DFT results

We ran rev-vdW-DF2 on Mg2ZrBr6 [P3m1] (species: ZrBr4, start: crystal) (remark: the crystal is unstable) and found that its energy to give off solid ZrBr4 is 0.59 eV per formula unit of ZrBr₄.